DFT results

F-doped amorphous In-Ga-O (one F_O, In:Ga = 1:2), in place of an O atom that was bonded to Ga at 1.89 and 2.10 Å and In at 2.21 and 2.24 Å, Fermi level at the bottom of the conduction band, with 1/2 F2 and 1/2 O2 as references by DD-PBE0 (remark: a learned potential made the glass; not checked against measurements; one site in one model; includes a lasting rearrangement of the glass) → E_form, charge state -1 -0.02 eV
InGaZnO4 in the amorphous phase, O atom (bonded to 1 In and 2 Ga at 1.84 to 2.14 Å), quenched, defect-free, sample ID 7 by HSE06 on r2SCAN geometries (remark: such values missed their lab check; a learned potential made the glass) → ¹⁷O quadrupole coupling constant (C_Q) 4.01 MHz